First-principles data

compound; space group; system; theory; remark; conduction-band effective mass [m_0]
BiOF; R-3m; +1.5% shear strain between [1-100] and [0001]; rVV10; doubtful; 0.51
monoclinic K₂Ge₂H₄ICl; Pm, No. 6; -; r²SCAN; doubtful; 0.41
α-PbO; P4/nmm, No. 129; uniaxial strain ε = +1% along [100]; r²SCAN+rVV10; -; 0.32
triclinic C₂₀Br₁₄N₄; P1̄, No. 2; at a pressure of 3 GPa; LDA; -; 1.31
alpha-MoNiO₄; -; -; r²SCAN+rVV10; -; 2.01
rhombohedral Sn₂MgBaO₆; R3, No. 146; -; mBJ; -; 0.41
α-Mg₂C₃; -; (001)-plane biaxial strain: -1%; HSE; -; 0.44
monoclinic Rb₄HClBr₂; P2/m, No. 10; -; GGA-PBEsol; doubtful; 0.85
monoclinic ZrBi₃AuNa₂S₈; C2/m, No. 12; -; WC; -; 0.24
triclinic Ti₄CaSrO₁₀; P1, No. 1; -; GGA-PBEsol; doubtful; 1.26
hexagonal BaHOBr; P6₃mc, No. 186; -; HSE12; -; 0.37
Ta2O5; C2/m; -; r²SCAN; doubtful: it relaxed to a cell whose proportions differ from the given one's by over 8%; 0.76
hexagonal CsAs₄N₃O₆; P6/mmm, No. 191; applied [11̄00]–[112̄0] shear of +1.8%; HSE; -; 0.43
orthorhombic Ti₄Sn₃SrO₁₂; Amm2, No. 38; at a pressure of 4 GPa; GGA-PBEsol; doubtful; 0.92
monoclinic ordered Hf₀.₂₅Ti₀.₇₅O₂; C2/m, No. 12; -; AM05; doubtful; 0.90
Pb5Ge3O8; Cm; -; GGA-PBEsol; -; 0.40
trigonal PtMgF₆; P3̄1c, No. 163; -; HSE; doubtful; 2.02
Hf4TiSSe9; Cm; -; r²SCAN+D3(BJ); doubtful; 0.78
monoclinic Ti₂ZrSeS₅; Cm, No. 8; -; r²SCAN+rVV10; doubtful; 0.63
rhombohedral LaRbSe₂; R3̄m, No. 166; -; LDA; -; 0.55
ZrSnPtS6; P3m1; +0.5% biaxial strain in the (0001) plane; revTPSS; -; 0.59
Ba2SrSn2O7; I4/mmm; at 15 GPa; r²SCAN; -; 0.40
monoclinic ZrMgSi₂O₇; C2, No. 5; -; r²SCAN; -; 1.50
trigonal Nb₆Ti₇Li₂O₃₀; P3, No. 143; uniaxial strain ε = -4.5% along [11̄00]; LAK; -; 3.23
triclinic Ga₂CdZn₃N₂O₄; P1, No. 1; uniaxial strain ε = -1.5% along [100]; GGA-PBEsol; -; 0.13
orthorhombic NbNa₃Se₂Te₂; Fmm2, No. 42; -; HSE; -; 0.96
triclinic C₅H₁₀N₁₀S₂; P1̄, No. 2; -; r²SCAN+D4; -; 2.86
monoclinic CaKSbBr₂Cl₄; C2, No. 5; -; SCAN+rVV10; -; 1.18
monoclinic InSc₂Y₂N₅; C2, No. 5; -; WC; doubtful; 0.39
monoclinic MgSiSe₃; C2/c, No. 15; -; TASK; -; 0.50
triclinic C₁₆H₂₂Br₆F₂As₂Sn; P1̄, No. 2; -; vdW-DF2; -; 1.83
rhombohedral Mg₄Ge₃Se₅Te₂; R3m, No. 160; -; SCAN; -; 0.25